Computed values

Formula	Space group	System	Method	Remark	Result
RnF3	P21/c	on the lattice of XeF3	r2SCAN+D3(BJ)	doubtful	mh* (harmonic average over directions) 4.650 m₀
perovskite SrNbNO2	-	-	DFT-PBEsol	-	shear sound speed (polycrystalline) 4.467 km s⁻¹; Debye temperature from elastic constants 630.7 K
Zr7AlN2	Fm-3m, No. 225	-	DFT-PBEsol	-	lowest Γ-point phonon frequency excluding acoustic modes (imaginary reported as negative) 53.56 cm^-1
In2GaBP4	I-42m, No. 121	-	AM05	doubtful: it includes the strain energy of another functional's geometry	formation energy -0.15 eV atom⁻¹